Calculated properties

The etch step (*Si)3Si(OH) + H2O(g) + H2O(g) → (*Si)2Si(OH)2 + *SiH + H2O(g) (H2O breaking the Si-Si back bond, with a second H2O as the proton's relay) on Si(111) surface with each topmost Si atom capped by a single OH (1.15 nm² slab model) was studied in HSE06-D3(BJ)//r2SCAN+rVV10 with a CCSD(T) cluster correction (remark: not checked against measurements), where its simultaneous adsorption energy of both reactant molecules (below zero when bound) equals -1.59 eV, its ΔE_rxn with reactants and products at infinite separation equals -0.21 eV and its reaction energy from separated reactants to adsorbed products equals -0.94 eV.
Within ωB97M-V//r2SCAN+rVV10, the etch step (*O)Si(CH3)3 + HF(g) + H2O(g) → (*O)SiF(CH3)2 + CH4(g) + H2O(g) (HF replacing CH3, with H2O as the proton's relay) on α-cristobalite SiO2(101) with 2.4 OSiMe3 and 2.4 OH per nm² (1.63 nm² cell) (remark: not checked against measurements) is found to have a joint adsorption energy of both molecules prior to reaction, with negative values for bound states of -1.33 eV, a ΔE (separated reactants → separated products) of -1.88 eV, a reaction energy from the separated reactants to the adsorbed products, before desorption of -2.32 eV and an energy change on desorption of both gaseous products of 0.44 eV.
Within r2SCAN+rVV10, the etch step (*Ge)(*GeH)Ge(OH)2 + H2O(g) + NH3(g) → (*Ge)Ge(OH)3 + *GeH2 + NH3(g) (H2O breaking the Ge-Ge chain bond, with NH3 as the proton's relay; once the site has reacted with 1 H2O) on hydrogen-terminated germanium (110) with one Ge-H bond per top-layer atom (1.36 nm² slab model) (remark: not checked against measurements) is found to have a simultaneous adsorption energy of both reactant molecules (below zero when bound) of -1.00 eV, a ΔE_rxn with reactants and products at infinite separation of 0.44 eV, a reaction energy from separated reactants to adsorbed products of 0.23 eV and an energy required to desorb the volatile reaction product of 0.21 eV.
The etch step (*N)2(*NH)SiF + HF(g) + HF(g) → (*N)(*NH)SiF2 + *NH + HF(g) (HF breaking the Si-N back bond (to *N), with a second HF as the proton's relay) on β-Si₃N₄(0001) surface with 6.0 NH₂ and 6.0 NH groups per nm² (A = 1.50 nm² per surface cell) was studied in ωB97M-V//r2SCAN+rVV10 with a CCSD(T) cluster correction (remark: not checked against measurements; a proton is already shared or passed in the adsorbed state), where its joint adsorption energy of both molecules prior to reaction, with negative values for bound states equals -1.36 eV.